Simulation summary

We ran r2SCAN+rVV10 on Pd4SnTe5 [No. 12] and found that its unscreened plasma energy of the conduction electrons is 3.71 eV, its minimum unscreened plasma energy over polarizations is 2.53 eV, its lowest plasmon energy ħω_pl is 16.58 eV, its plasmonic quality factor −ε_1/ε_2 at 633 nm is 0.23, its α_s (opaque sample) is 39 % and its luminous transmittance of a 10 nm thick film is 23 %. When Y15C19 [No. 128] is calculated with r2SCAN, the V/N is 15.2 Å3/atom. We ran r2SCAN on RhPtSn [P63/mmc] and found that its Bader partial charge averaged over Rh sites is -0.45 e, its Bader partial charge averaged over Pt sites is -0.54 e and its Bader partial charge averaged over Sn sites is 0.98 e. We ran r2SCAN on Sc4PdGa [Cm] and found that its V_zz(Pd) is 11.5 ×10²¹ V/m², its Pd quadrupolar asymmetry parameter η_Q is 0.10, its magnitude of the Pd quadrupole coupling constant is 184 MHz, its highest nuclear quadrupole resonance frequency of palladium is 55.0 MHz, its V_zz(Ga) is 8.37 ×10²¹ V/m² and its Ga quadrupolar asymmetry parameter η_Q is 0.71.